1. monoclinic HfO2 in P21/c, Sc on Hf's site, charge 0, spin 1/2, about C1 symmetry, nucleus: Hf with 7 O at 2.03 to 2.21 Å, 2.14 Å from the atom with the most spin: hybrid DFT (HSE06) (remark: a lower, rearranged state exists; the isotropic part lacks core polarization) A_iso(¹⁷⁷Hf) -18.9 MHz, ¹⁷⁷Hf anisotropic hyperfine parameter b (A∥ = a + 2b) -0.80 MHz